{"compound": "Ti₂RhPd", "space_group": "#123", "method": "DFT (r2SCAN)", "volume [Å³ per atom]": 15.1}
{"compound": "PaPu₂Zn₆", "space_group": "#166", "method": "DFT (r2SCAN)", "formation energy [eV per atom]": -0.29}
{"compound": "Li2BaCd2Ge2", "space_group": "R-3m", "method": "hybrid DFT (HSE06)", "theoretical band gap [eV]": 0.00}
{"compound": "Zn(IO₃)(OH)", "space_group": "#9", "method": "r2SCAN+rVV10", "mean Bader charge (Zn) [e]": 1.39, "mean Bader charge (H) [e]": 0.60, "mean Bader charge (I) [e]": 2.68, "mean Bader charge (O) [e]": -1.17}